Crystal & Space group & Case & Theory & Remark & Result \\
\hline
ordered Si$_{0.5}$Ge$_{0.375}$Sn$_{0.125}$ & Pm, no. 6 & Bi substitutional on Ge (BiGe) (next to 2 Ge and 2 Si), 16.7% Bi-doped & DFT-PBE & - & lattice parameter a 6.668 Å; b lattice parameter 4.103 Å; lattice parameter c 7.140 Å; doped-site bond distance d$_{avg}$, averaged over the 4 nearest neighbours 2.712 Å; volume change per atom 4.322 % \\
BaSi (100) & Cmcm, no. 63 & 12.3 Å thick & r2SCAN+SOC & - & D(E) averaged from about 0.2 eV below to about 0.2 eV above E$_{F}$ 0.559 states/eV per atom \\
Al$_{2}$MgS$_{4}$ & R-3m, no. 166 & free-standing 2D crystal, 1 layer thick & r2SCAN+D4 & - & harmonic mean of the directional hole effective masses 0.670 m_e \\
FeNi$_{2}$ & I4/mmm, no. 139 & - & AM05 & doubtful: it includes the strain energy of another functional's geometry & enthalpy of formation 0.0 eV atom⁻¹ \\
ordered Mg$_{0.25}$Zn$_{0.75}$F$_{2}$ & Immm, no. 71 & - & SevenNet-l3i5+D3(BJ) (machine-learned potential) & - & cell volume per atom 12 Å3/atom \\
As$_{2}$Ga$_{3}$Sb (100) & C2, no. 5 & 18.5 Å thick & HSE06@PBE & - & computed direct gap E$_{g}$,dir 1.209 eV \\
Ag11CuSn4 & Pmm2 & - & DFT-PBE & - & enthalpy of formation 0.0 eV atom⁻¹ \\
AlAuGa (11-20) & R-3m, no. 166 & 6.4 Å thick & DFT-PBE & doubtful & D(E) averaged from about 0.2 eV below to about 0.2 eV above E$_{F}$ 0.411 states/eV per atom \\
Ge$_{3}$Si$_{2}$Sn & P3m1, no. 156 & Sb substitutional on Ge (SbGe) (next to 3 Si and 1 Sn), 16.7% Sb-doped & DFT-PBEsol & - & D(E) averaged from about 0.4 eV below to about 0.4 eV above E$_{F}$ 0.283 states/eV per atom \\
PdAu4Cu3Sn4 & C2/m & neutral Sn-on-Cu antisite (site 1 of 3), 36-atom cell & DFT (LDA) & - & D(E) averaged from about 0.4 eV below to about 0.4 eV above E$_{F}$ 0.316 states/eV per atom \\
CrTaC2 & R-3m & - & PW91 & doubtful: it includes the strain energy of another functional's geometry & enthalpy of formation -0.3 eV atom⁻¹ \\
CdHgSeTe (11-20) & R3m, no. 160 & 6.7 Å thick & MS2 & - & ionisation energy 5.4 eV \\
MoNaO$_{2}$ (11-20) & R-3m, no. 166 & 4.2 Å thick & DFT-PBE & - & computed band-gap energy 0.0 eV \\
AlCu & P4/mmm, no. 123 & - & DFT-PBE & - & ρλ along the c-axis 6.528 10⁻¹⁶ Ω m² \\
θ-CuGa$_{2}$ & - & Pt substitutional on Cu (PtCu), 1 in every 8 substituted & DFT-PBE & - & D(E) averaged from about 0.4 eV below to about 0.4 eV above E$_{F}$ 0.258 states/eV per atom \\
Mn3FeTe4 & P-3m1 & - & SevenNet-0 (machine-learned potential) & - & G$_{Hill}$ 25.89 GPa; Hill-averaged Young's modulus 65.91 GPa; stiffness matrix element C11 91.68 GPa; stiffness matrix element C12 35.55 GPa; stiffness matrix element C13 28.64 GPa; stiffness matrix element C33 71.12 GPa \\
Al8P3As2Sb3 & Pm & - & DFT-PBEsol & - & harmonic mean of the directional hole effective masses 0.249 m_e \\
CMo$_{2}$N$_{2}$Nb & P3m1, no. 156 & F substitutional on C (FC), 1 in every 4 substituted & DFT-PBE & - & D(E) averaged from about 0.4 eV below to about 0.4 eV above E$_{F}$ 0.430 states/eV per atom \\
S$_{4}$Se$_{2}$W$_{3}$ & Cm, no. 8 & - & DFT (LDA) & - & harmonic mean of the directional hole effective masses 0.683 m_e \\
AlB$_{3}$N$_{4}$ & P-43m, no. 215 & - & DFT-PBE & - & ε$_{s}$ 9 \\
ordered Sb$_{2}$Se$_{0.5}$S$_{2.5}$ & - & free-standing 2D crystal & DFT-r2SCAN & doubtful & ionisation energy 6.0 eV \\
GeHf$_{4}$O$_{16}$Si$_{3}$ & P-43m, no. 215 & - & r2SCAN0 & - & computed band-gap energy 7.3 eV \\
MoN$_{3}$W$_{2}$ & P-6m2, no. 187 & neutral missing Mo atom (VMo), 24-atom cell, chemical potentials of the pure elements & PET-OMat-S (machine-learned potential) & - & ΔE$_{f}$ -1.2 eV \\
SrAl4 & I4/mmm & neutral Al vacancy (5-fold site), 25-atom cell, Sr-rich & MACE-MPA-0 (machine-learned potential) & - & ΔE$_{f}$ 0.7 eV \\
ordered W$_{0.5}$Mo$_{0.5}$Te$_{2}$ & - & free-standing 2D crystal & optB88-vdW & doubtful: it includes the strain energy of another functional's geometry & enthalpy of formation -0.1 eV atom⁻¹ \\
InN$_{3}$ScY & Imm2, no. 44 & - & PET-MAD-S 1.6 (machine-learned potential) & - & enthalpy of formation -1.4 eV atom⁻¹ \\
Fe2SbAsS2 & Pc & (010) surface, 17.4 Å film & optB86b-vdW+U & doubtful: it includes the strain energy of another functional's geometry & surface energy per unit area 1.1 J/m2 \\
Al$_{2}$C$_{2}$TiV$_{3}$ & P3m1, no. 156 & - & DFT-r2SCAN & - & lattice parameter a 2.918 Å; lattice parameter c 13.30 Å \\
Cl$_{4}$LaRb & R-3m, no. 166 & - & PBE+D3(BJ) & - & enthalpy of formation -2.6 eV atom⁻¹ \\
Pb3C2Ge & P3m1 & - & DFT (LDA) & - & D(E) averaged from about 0.4 eV below to about 0.4 eV above E$_{F}$ 0.248 states/eV per atom \\
CoMnSn (11-20) & P6$_{3}$/mmc, no. 194 & 8.6 Å thick & SevenNet-0 (machine-learned potential) & - & surface energy per unit area 1.0 J/m2 \\
Al$_{2}$As$_{4}$Ga$_{3}$Sb & Imm2, no. 44 & - & DFT-PBE & - & lowest optical phonon frequency at Γ (imaginary shown as negative) 51.80 cm^-1 \\